DFT results

crystal & symmetry & method & alloy formation enthalpy from the F-43m parent compounds MgTe and MgSe [meV atom⁻¹] \\
\hline
Mg2SeTe & P-4m2, tetragonal & OFR2 & 19.30 \\